DFT results

WS$_{2}$, recoiling S atom, 2H polytype, bonded to 3 W, 150-atom cell at 0 K, at r2SCAN+rVV10's lattice, kicked about 3° off [10-10], 65° from pointing at a bonded neighbour, on a line that passes 1.4 Å from the W atom 3.7 Å ahead by r2SCAN molecular dynamics (remark: not checked against measurements; may be off, as a trajectory didn't conserve energy well; from the kinematics of one head-on collision with a free atom) => threshold H ion energy for any lasting displacement damage 200 eV, threshold He ion energy for any lasting displacement damage 60.0 eV, threshold B ion energy for any lasting displacement damage 31.4 eV, threshold F ion energy for any lasting displacement damage 25.4 eV, threshold Ar ion energy for any lasting displacement damage 24.0 eV, threshold As ion energy for any lasting displacement damage 28.2 eV